- α-cristobalite SiO2(101) with 4.9 single silanols per nm², band of the O-H stretch of OH bonded to Hf and Si (one mode per cell) at the reacting site before the step O-Hf(NEtMe)(OH)2* + H2O → O-Hf(OH)3* + HNEtMe (earlier: Hf(NEtMe)4 binds at O-H and loses NEtMe as HNEtMe, then H2O replaces the grafted group's NEtMe with OH, releasing HNEtMe (twice)), 1.6 nm² cell: rev-vdW-DF2 average length of the stretching bonds 0.978 angstrom
- amorphous InGaZnO4 with a surface OH density of 6.9 nm⁻², band of the C-C stretch of CH3 bonded to C (mixed with the skeletal bend at SiH2 bonded to N and O; bend of OH bonded to Ga and In; the 4th highest in wavenumber of 4 such; one mode per cell) at the reacting site before the step O-SiH2(NHtBu)* + H2O → O-SiH2(OH)* + tBuNH2 (earlier: SiH2(NHtBu)2 binds at O-H and loses NHtBu as tBuNH2), supercell cross-section 1.2 nm²: r2SCAN+rVV10 (remark: one small patch, and a learned potential made the glass) average length of the stretching bonds 1.529 angstrom, Cartesian force constant of the bonded pair projected onto the bond axis 16.7 eV/Å², share of the assigned vibration in the band 25 %
- W(110), with half a layer of O in threefold hollows (2×1), band of the symmetric C-H stretch of CH3 bonded to N (one mode per cell) at the reacting site after the step SiMe3(NMe2) → SiMe3* + NMe2*, 1.1 nm² cell: r2SCAN+rVV10 (remark: the product may have lower forms) average length of the stretching bonds 1.095 angstrom, Cartesian force constant of the bonded pair projected onto the bond axis 29.0 eV/Å²
- bare monoclinic HfO2(-111), band of the symmetric C-H stretch of CH3 bonded to Si (the lower in wavenumber of 2 such; one mode per cell) at the reacting site after the step SiMe3Cl → SiMe3* + Cl*, 1.3 nm² cell: rev-vdW-DF2 (remark: the product may have lower forms) average length of the stretching bonds 1.109 angstrom
- O/Ru(0001) at θ = 1/4 ML, hcp hollow sites, (2×2), band of the C-C stretch of CH bonded to two C and Ru (mixed with the bend of CH bonded to two C and Ru; the 2nd highest in wavenumber of 4 such; 2 modes per cell) at the reacting site after the step RuCp2 → Ru(C5H5)* + C5H5*, supercell cross-section 1.0 nm²: DFT (PBEsol) (remark: the product may have lower forms) average length of the stretching bonds 1.455 angstrom
- GaAs(110) with OH and H coadsorbed one per site on all first-layer Ga and As atoms respectively, band of the Si-O stretch of O bonded to Ga and Si (mixed with the Ga-O stretch of O bonded to Ga and Si; one mode per cell) at the reacting site after the step O-H* + SiMe3(NMe2) → O-SiMe3* + HNMe2, supercell cross-section 1.4 nm²: r2SCAN+rVV10 (remark: the product may have lower forms) average length of the stretching bonds 1.641 angstrom, Cartesian force constant of the bonded pair projected onto the bond axis 24.1 eV/Å², share of the assigned vibration in the band 74 %
- otherwise hydrogen-saturated 2×1 silicon (001) surface, band of the Si-Cl stretch of Cl bonded to Si (one mode per cell) at the reacting site before the step Cl* + H* → HCl(g) (with both atoms from the first of two neighbouring top atoms that aren't dimerised (SiH-Cl and SiH-H); each site atom also has an outer H), supercell cross-section 2.4 nm²: rev-vdW-DF2 average length of the stretching bonds 2.090 angstrom
- hydroxylated α-Al2O3(0001), with 15.3 bridging OH per nm², band of the Al-O stretch of OH bonded to two Al and Ru (2 modes per cell) at the reacting site after the step O-H* + Ru(EtCp)2 → O-Ru(EtCp)* + EtCpH, 1.4 nm² cell: rev-vdW-DF2 (remark: the product may have lower forms) average length of the stretching bonds 1.850 angstrom